Computed values

Rb4SiO4 (P-1)
functional: DFT (r2SCAN)
a-axis lattice constant: 6.740 Å
length of lattice vector b: 6.860 Å
lattice parameter c: 9.283 Å
crystal density: 3.983 g cm⁻³
mean nearest-neighbor separation: 2.136 Å
average distance from Si to its 4 nearest neighbors: 1.659 Å

Rh<sub>4</sub>Fe (I4/mmm)
functional: DFT (r2SCAN)
remark: not the ground state
a-axis lattice constant: 2.696 Å
lattice parameter c: 18.60 Å

wurtz-stannite ZnCu<sub>2</sub>SiS<sub>4</sub>, Sn incorporated on the Cu sublattice (Sn<sub>Cu</sub>), 1-in-8 replacement
functional: DFT (r2SCAN)
a-axis lattice constant: 7.268 Å
length of lattice vector b: 6.583 Å
lattice parameter c: 6.230 Å
mean dopant-site bond length (CN = 4): 2.731 Å
relative change in volume per atom: 3.993 %

Pt3SeS5, Sb substituting for Pt (next to 6 S) in a sheet, 1 in 9
functional: DFT-PBEsol
a-axis lattice constant: 3.569 Å
length of lattice vector b: 18.53 Å
height difference Δz between the highest and lowest atoms: 2.750 Å
mean dopant-site bond length (CN = 6): 2.599 Å
relative change in area per atom: 0.314 %